Crystal	System	Method	Remark	Result
SrTiO₃ (perovskite, 4 f.u.) with 1 Bi-for-Sr and 1 Na-for-Sr substitutions	most stable of the arrangements considered, mechanically free, symmetry Pm, pseudocubic a, b, c from shortest to longest	r2SCAN+rVV10	not checked against measurements	unit-cell dimension a 3.848 angstrom; b-axis length 3.898 angstrom; cell parameter along the c axis 3.957 angstrom; volume per formula unit 59.35 Å³; mean interoctahedral B–X–B bond angle 163.9 deg; greatest deviation of any interaxial angle from 90° 0.3 deg
borophosphosilicate glass with three B and two P to 14 Si (modelled as Si28B6P4O75)	reaction B-O + H2O → B-OH + H-O of one molecule with one B-O bond, at one 1.36 Å bond picked for a low product, with the attacked B bonded to 3 O, and the leaving O to 1 B and 1 Si at an angle of 149° to the bond	rev-vdW-DF2 on r2SCAN+rVV10 geometries	barely checked against measurements; the glass is a bond-switching model; probably about 0.2 eV too low, to judge by coupled cluster on molecules	ETS (vs. free gas + empty glass) 0.65 eV; transition-state energy above the molecule's lowest state beside the bond 1.15 eV